Calculated properties

With optB88-vdW, we obtain for TaNbC2 (1 0 1) in I4_1/amd, No. 141 (8.0 Å thick film) (remark: doubtful: it includes the strain energy of another functional's geometry) a surface energy γ of 2.61 J/m2.
With rev-vdW-DF2, we obtain for a neutral Sn vacancy defect (Vac_{Sn}) in SnPtSe4 in P-3m1, No. 164 (24-atom host supercell) a density of states N(E) averaged over approximately EF ± 0.4 eV of 0.327 states/eV per atom.
Calculations on CoPt2Ni3 (11-20) in P3m1, No. 156 (5.3 Å thick film) with HSE06 yield a density of states N(E) averaged over approximately EF ± 0.2 eV of 0.319 states/eV per atom, a degree of spin polarisation around EF of 3.54 % and a max. atomic spin moment ms of 2.305 Bohr magnetons.
Calculations on BaCuAs (0 0 1) in P2_13, No. 198 (16.5 Å thick film) with r²SCAN+SOC (remark: doubtful: it includes the strain energy of another functional's geometry) yield a surface energy γ of 0.64 J/m2.